{"compound": "uncovered (110) face of molybdenum", "system": "surface Mo atom (bonded to 10 Mo, and to C and Al of the adsorbate; 0.1 Å above the adsorbate-free surface's top heavy atom) beside reacted AlEt3 (split into C4H10Al (on Mo) and C2H5 (on Mo)), coverage 0.89 per nm²", "method": "r²SCAN+rVV10", "remark": "other products may be lower", "Mo-Mo bond length (min) [Å]": 2.65, "longest Mo–Mo bond length [Å]": 3.22, "d(Mo–C_ads) [Å]": 2.49, "d(Mo–Al_ads) [Å]": 2.64}
{"compound": "amorphous In-Ga-Zn oxide (In:Ga:Zn = 3:1:1)", "system": "O atom (bonded to 2 In and 1 Ga at 1.85 to 2.19 Å), defect-free, quenched sample 2", "method": "r2SCAN", "remark": "such values missed their lab check; a learned potential made the glass", "¹⁷O quadrupolar coupling constant C_Q [MHz]": 5.46, "EFG asymmetry parameter η": 0.49}
{"compound": "Ca5Au3", "space_group": "I4/mcm", "system": "r2SCAN structure", "method": "LAK + Boltzmann transport with a constant relaxation time", "remark": "the same calculation in r2SCAN missed its lab check on Hall coefficients for a constant mean free path; a component's sign depends on the scattering that is assumed", "ordinary low-field Hall coefficient R_H for B ∥ a at 295 K (negative for electrons) [×10⁻¹⁰ m³/C]": -10.3, "ordinary weak-field Hall coefficient at 295 K with the field along the c axis (negative for electron-like carriers) [×10⁻¹⁰ m³/C]": -2.48, "ordinary Hall effect (OHE) coefficient averaged over orientations at 295 K (weak field, negative for electrons) [×10⁻¹⁰ m³/C]": -7.71}
{"compound": "amorphous SiO2 surface at a coverage of 4.1 OH per nm²", "system": "C atom (in C7H11NZr; bonded to H, 2 C and Zr; one of 5 alike) of the adsorbed product of the step O-H* + O-Zr(C5H5)(NMe2)2* → (O)2Zr(C5H5)(NMe2)* + HNMe2 (earlier: ZrCp(NMe2)3 binds at O-H and loses NMe2 as HNMe2), coverage 0.69 per nm²", "method": "PBEsol ΔSCF on r²SCAN+rVV10 geometries", "remark": "its lab check passed, but had no case like this; one small patch, and a learned potential made the glass; the surface is metastable, as it has a lower form; the product may have lower forms", "C 1s core-level binding energy (CLBE, from the surface's pre-adsorption vacuum level, aligned to one measured peak) [eV]": 290.69}
{"compound": "CCH2CH2CH(O)CHC on Ru(0001)", "method": "rev-vdW-DF2", "minimum adsorbate–surface C–Ru distance [Å]": 1.96, "minimum adsorbate–surface O–Ru distance [Å]": 2.09, "largest C-C bond length inside the adsorbate [Å]": 1.55, "C-O bond length of the adsorbed species [Å]": 1.45}
{"compound": "non-crystalline InGaZnO4", "system": "O atom (bonded to 1 In and 2 Ga; 3.85 Å from the defect) at interstitial H (charge -1; as a hydroxyl; nearest metals Ga at 2.7 Å, In at 2.8 Å, In at 2.8 Å, Zn at 2.9 Å and In at 2.9 Å)", "method": "HSE06 on r²SCAN geometries", "remark": "such values missed their lab check; a learned potential made the glass; it may ionize in a larger cell; metals trap two of the electrons, and in HSE06 such forms are almost never as stable as charge +1", "¹⁷O quadrupolar coupling constant C_Q [MHz]": 5.64}
{"compound": "a free-standing (011) film of 12 cation layers cut from polar orthorhombic (Pca21) ZrO2", "system": "polar axis c, with 1 × (F⁻ added on the positive face and O replaced by F on the negative face) per 38 Å² cell", "method": "r²SCAN on r²SCAN+rVV10 geometries", "remark": "not checked against measurements; rough, as the bare film leaves this phase", "per-pair energy of placing charges on the bare film's surfaces by reaction with HF and elimination of H2O (negative means energetically favourable) [eV]": -2.267}
{"compound": "the reaction CH3Cl* → CH3* + Cl* on Mo/N-terminated β-Mo2N(001)", "method": "RPBE//rev-vdW-DF2", "forward activation barrier from the adsorbed reactant [eV]": 0.44, "apparent activation barrier, referenced to the gas-phase reactant [eV]": 0.32}
{"compound": "a-InZnO (In:Zn = 1:3)", "system": "O atom (of a hydroxyl; neighbours Zn at 2.05 Å (which has 4 O), Zn at 2.09 Å (4 O), Zn at 2.13 Å (5 O); H at 0.968 Å; 0.97 Å from the defect) at interstitial H (charge +1; as a hydroxyl; nearest metals Zn at 2.3 Å, Zn at 2.4 Å, Zn at 2.5 Å, Zn at 2.6 Å and Zn at 2.7 Å), 1 eV broadening, energy scale calibrated to ZnO's measured peak", "method": "r²SCAN with a full core hole", "remark": "such values missed their lab check; a learned potential made the glass", "X-ray absorption onset E_onset at the O K edge (0.25 Mb criterion) [eV]": 533.10, "O K-edge XAS intensity-weighted average energy (IWAE, 528–548 eV) [eV]": 539.42, "O K-edge XANES peak energy (peak 1 of 3) [eV]": 535.1, "position of the 2nd of 3 oxygen K-edge absorption peaks [eV]": 538.9, "O K-edge photoabsorption peak location (no. 3 of 3) [eV]": 544.0}
{"compound": "cristobalite-like GeSe2", "space_group": "I-42d", "system": "H interstitial", "method": "DD-RSH-CAM", "shortest H–Se bond length, q = +1 [Å]": 1.49, "shortest H–Se bond length, q = -1 [Å]": 1.50}
{"compound": "Pt2Al3", "space_group": "P-3m1", "system": "0.2 at.% excess Al", "method": "r²SCAN + dilute-defect thermodynamics", "remark": "this method missed its lab check on diffusion in compounds; a lower path may exist", "c-axis effective activation energy for diffusion mediated by Pt vacancies at 300 °C, E_f + E_m [eV]": 3.60, "apparent c-axis diffusion activation energy at 300 °C, Al antisite–vacancy complex mechanism, formation plus migration [eV]": 3.72, "apparent c-axis diffusion activation energy at 300 °C, Pt antisite–vacancy complex mechanism, formation plus migration [eV]": 8.13, "Q_2V,eff (∥ c, 300 °C), E_f,2V + E_m,2V [eV]": 4.90, "c-axis effective activation energy for diffusion mediated by Pt interstitials at 300 °C, E_f + E_m [eV]": 5.88}
{"compound": "the gas-phase reaction Ti(OtBu)4 + SiH4 → TiH(OtBu)3 + SiH3(OtBu)", "method": "r²SCAN-D4//PBE0-D3(BJ)", "remark": "not checked against measurements", "enthalpy of reaction at 298 K [kJ mol⁻¹]": 82.1}
{"compound": "conversion of adsorbed C2H5 and adsorbed oxygen into adsorbed C2H4 and adsorbed OH on Rh(111)", "method": "rev-vdW-DF2", "remark": "this method missed its lab check", "transition-state energy relative to the separately adsorbed reactants [eV]": 1.05}
{"compound": "the gas-phase dissociative electron attachment e⁻ + SbH2(OEt) → SbH2 + OEt⁻", "method": "B2GP-PLYP-D3(BJ)//ωB97X-D3(BJ)", "remark": "not checked against measurements", "thermodynamic threshold (T = 0 K) [eV]": 1.15}
{"compound": "Al3Nb", "space_group": "I4/mmm", "system": "D022 structure", "method": "RPBE", "remark": "not checked against measurements", "unbound Schottky defect formation energy per f.u. [eV]": 6.86, "formation energy of a well-separated antisite pair [eV]": 4.23, "Al Frenkel defect formation energy per pair, non-interacting limit [eV]": 5.38, "Nb Frenkel defect formation energy per pair, non-interacting limit [eV]": 8.31}
{"compound": "gaseous OsOF4⁻", "system": "doublet, anion of: tetrafluorooxoosmium", "method": "ωB97X-D3(BJ)", "q_Hirshfeld(Os) [e]": 0.57, "q_Hirshfeld(O) [e]": -0.30, "lowest Hirshfeld partial charge on any F atom [e]": -0.37, "highest q_Hirshfeld among the F atoms [e]": -0.26, "Hirshfeld spin population on the Os atom": 0.64, "Hirshfeld spin population on the O atom": 0.27}
{"compound": "Al(C2H5)3 + AlH3 → AlH(C2H5)2 + AlH2(C2H5) (gas-phase ligand exchange)", "method": "r²SCAN-D4//ωB97X-D3(BJ)", "remark": "not checked against measurements", "ΔH_rxn at 298 K [kJ mol⁻¹]": -0.5}
{"compound": "gaseous MoCp2H2", "system": "name: bis(cyclopentadienyl)dihydridomolybdenum", "method": "ωB97M-V//ωB97X-D3(BJ)", "remark": "not checked against measurements", "vertical ionization energy [eV]": 6.32, "adiabatic ionization potential [eV]": 6.15}
{"compound": "the gas-phase ligand exchange SnCl4 + Al(CH3)3 → Sn(CH3)Cl3 + Al(CH3)2Cl", "method": "ωB97X-D3(BJ)", "entropy of reaction at 298 K and 1 bar [J/(mol K)]": 18.7, "zero-point energy correction to the reaction enthalpy [kJ mol⁻¹]": 4.6}
{"compound": "gaseous PdBr2", "system": "name: palladium dibromide", "method": "r²SCAN-D4//ωB97X-D3(BJ)", "remark": "not checked against measurements", "vertical ionization energy [eV]": 9.33, "adiabatic ionisation potential (AIP) for forming the rearranged cation [eV]": 9.57, "VEA [eV]": 2.78, "adiabatic electron affinity [eV]": 3.88, "vertical detachment energy (VDE) of the anion [eV]": 3.84}
{"compound": "butanal adsorbed on Si(100)-(2×1), with one H on each dimer atom", "system": "coverage 0.85 per nm², intact", "method": "ωB97M-V//r²SCAN+rVV10", "remark": "not checked against measurements; at best metastable, as a reacted form is lower in r2SCAN+rVV10", "energy of adsorption, negative when adsorption is favorable [eV]": -0.44}
{"compound": "polar orthorhombic (Pca21) HfO2 with Y on 6.25% of the cation sites and compensating vacancies on 1.56% of the O sites", "system": "(111) film at -1% biaxial strain, one quasi-random Hf30Y2O63 cell", "method": "PBEsol", "remark": "not checked against measurements", "unit-cell edge length a [Å]": 5.213, "unit-cell dimension along the b axis [Å]": 5.016, "unit-cell parameter c [Å]": 5.063}
{"compound": "H2S on a fluorinated rutile TiO2(110) slab with 5.2 terminal and 5.2 bridging F per square nanometre", "system": "coverage 0.87 per nm², intact", "method": "r²SCAN+rVV10", "remark": "not checked against measurements; the gap nearly closes, so it's sensitive to the cell and method; depends on the slab's thickness; the surface is metastable, as it has a lower form", "energy of adsorption, negative when adsorption is favorable [eV]": -0.23}
{"compound": "Sc(cyclo[CCHCHCHCH])Cp adsorbed on Sc/Si-terminated ScSi(010) (axes c < a < b)", "method": "rev-vdW-DF2", "remark": "this method missed its lab check; the program warned about an electronic state", "formation energy (reference species: Sc(s), CH4(g), H2(g)) [eV]": 7.73}
{"compound": "reaction TiCpCl3* → Ti(cyclo[CCHCHCHCH])Cl3* + H* on Si-terminated C54-TiSi2(111)", "method": "harmonic transition-state theory on RPBE//rev-vdW-DF2", "log10 of the backward rate constant in site⁻¹ s⁻¹ at 300 °C and unit coverages": 3.2, "log10 of the reaction probability per gas-surface collision at 300 °C": -18.7}
{"compound": "aqueous-phase Ge–H bond breaking by the OH⁻ ion in GeH(GeH3)2-H (a molecular model of germanium)", "system": "6 further explicit waters, etchant at 1 mol/L, direct path with no adduct", "method": "LC-ωPBE-D3(BJ)/SMD//B3LYP-D4", "remark": "this method missed its lab check; ωB97M-V's barriers for Ge and SiGe are far above those from measured etch rates", "Δ‡G at 25 °C (greatest increase from the reactants or any preceding local minimum) [kJ mol⁻¹]": 122.8, "log10 of the Eyring rate constant per bond (s⁻¹) at 25 °C and 1 M etchant": -8.7}
{"compound": "amorphous InGaZnO_x (In/Ga/Zn molar ratio 10/1/1)", "system": "O atom (neighbours Ga at 1.85 Å (which has 4 O), Zn at 2.17 Å (5 O), In at 2.18 Å (5 O); H at 2.24 Å; 2.24 Å from the defect) at interstitial H (charge 0; as H on metal; nearest metals Zn at 1.8 Å, In at 2.4 Å, Ga at 2.7 Å, In at 3.0 Å and Ga at 3.1 Å)", "method": "r2SCAN", "remark": "a learned potential made the glass; this form is never the stable one in HSE06", "spin-up minus spin-down s-electron count in the atomic PAW sphere [electrons]": 0.006, "p spin population ρ_p inside the atom's PAW sphere [electrons]": 0.152}
{"compound": "Σ41 (540)[001] symmetric tilt grain boundary in fcc Cu", "method": "RPBE", "remark": "the same calculation in r2SCAN missed its lab check; a lower structure may exist; may depend on the cell's size", "grain boundary energy per unit area [J/m²]": 0.480}
{"compound": "K", "space_group": "Cmcm", "system": "axes a < b < c", "method": "RPBE", "remark": "in the main functional it relaxed into a higher symmetry", "lattice parameter along the a axis [Å]": 4.853, "length of lattice vector b [Å]": 8.404, "c-axis length [Å]": 15.839}
{"compound": "adlayer of CoCp on Al/Co-terminated CoAl(110)", "system": "0.91 nm² cell", "method": "rev-vdW-DF2", "remark": "the program warned about an electronic state", "electron work function at a surface coverage of 2.2 nm⁻² [eV]": 4.30, "mean net charge per adsorbate from Bader analysis, coverage 2.2 per nm² [e]": -0.50}
{"compound": "gas-phase abstraction NbH3Cp2 + H → NbH2Cp2 + H2", "method": "PW6B95-D3(BJ)//ωB97X-D3(BJ)", "remark": "the same calculation in ωB97M-V missed its lab check on transition metals' reaction enthalpies", "ΔH_rxn at 298 K [kJ mol⁻¹]": -177.6}
{"compound": "CaAu2", "space_group": "Imma", "system": "r2SCAN structure, axes a < b < c", "method": "r²SCAN with spin–orbit coupling + Boltzmann transport with a constant mean free path", "remark": "the same calculation in r2SCAN missed its lab check", "ordinary low-field Hall coefficient R_H for B ∥ a at 295 K (negative for electrons) [×10⁻¹⁰ m³/C]": -5.87, "295 K ordinary Hall coeff. (low field, B along b, − for electrons, + for holes) [×10⁻¹⁰ m³/C]": -2.11, "ordinary weak-field Hall coefficient at 295 K with the field along the c axis (negative for electron-like carriers) [×10⁻¹⁰ m³/C]": -3.21, "ordinary Hall effect (OHE) coefficient averaged over orientations at 295 K (weak field, negative for electrons) [×10⁻¹⁰ m³/C]": -3.73}